PBEsol gives a neutral Ti monovacancy (VTi) in Ga4Ti2Zr in I4/mmm (28-atom supercell, referenced to the pure elements) an E_f of 2.28 eV.
PBE+D3(BJ) gives a neutral S monovacancy (VS) in Al4SSe3 in P3m1 (32-atom supercell, referenced to the pure elements) an E_f of 4.02 eV.
r²SCAN predicts that a (110)-cut slab of Ge2N2O (approx. thickness 9 Å, P instead of the outermost N) has an ionization energy of 5.74 eV.
PBE gives a (100)-oriented B2CoMn surface in Pmn21 (9.1 Å slab) an average nearest-neighbour interatomic distance of 1.940 Å, a slab thickness d between the centres of the outermost atoms of 7.641 Å and a shortest interatomic distance d_min of 1.770 Å.
r²SCAN gives a sheet of ScNbSe4 in P2/m (2 layers) a D(E) averaged from about 0.2 eV below to about 0.2 eV above EF of 0.147 states/eV per atom.
PBE+D3(BJ) gives a neutral In monovacancy (VIn) (next to 1 Ga and 3 S) in GaInSSe in P3m1 (32-atom host supercell) an average outward relaxation of the first-neighbor shell around the defect of -0.043 Å and a largest host-atom relaxation distance of 0.659 Å.
r2SCAN+rVV10 gives O6Pb2SSe in Pm (remark: doubtful: it includes the strain energy of another functional's geometry) a ΔH_mix relative to PbSO3 (P21/m) and PbSeO3 (P21/m) of -0.047 meV/atom.
PBEsol predicts that the (110) surface of CsCl-type LiAg in Pm-3m (8.8 Å film) has a work function φ of 3.49 eV.
HSE06@PBE predicts that an atomically thin sheet of S3SeSn2 in Cm (2L) has a calculated electronic band gap of 1.75 eV.
PBEsol gives the (110) surface of CsK3 in P4/mmm (7.6 Å film) a work function φ of 2.20 eV.
PW91 gives As substituting for Se (As_Se) in a sheet of vanadium(IV) selenide (12.5% As doping) a D(E) averaged from about 0.4 eV below to about 0.4 eV above EF of 0.566 states/eV per atom, a spin polarisation in the vicinity of the Fermi level of 41.79 %, a M_tot per cell of 3.478 Bohr magnetons and a highest spin magnetic moment among all atomic sites of 1.182 Bohr magnetons.
In the lab, Al2O5Si (Pnnm) shows a formation enthalpy of -2590.3 kJ/mol (andalusite, 298 K). PBEsol predicts that andalusite (Al2O5Si) has a formation energy from the elements of -3.05 eV per atom.
MACE-MPA-0 (machine-learned potential) predicts that a neutral Mg monovacancy (VMg) (4-fold site) in Mg2O8Sn3 in P63mc (26-atom supercell, referenced to the pure elements) has an E_f of 8.11 eV.
LDA predicts that Cr substituting for V in rutile VO2 in P42/mnm (1 in 8) has a lattice constant a of 4.521 Å, a lattice parameter c of 2.728 Å, a mean dopant-site bond length (CN = 6) of 1.890 Å and a ΔV_atom/V_atom of -0.359 %.
r²SCAN predicts that a neutral Si monovacancy (VSi) in zinc blende GeSi (54-atom host supercell) (remark: doubtful) has a M_tot per cell of 0.249 Bohr magnetons and a highest spin magnetic moment among all atomic sites of 0.022 Bohr magnetons.
PBE gives the neutral Pb self-interstitial (Pb_i) in CdPbTe2 in R-3m (28-atom host supercell) (remark: doubtful) a D(E) averaged from about 0.4 eV below to about 0.4 eV above EF of 0.235 states/eV per atom.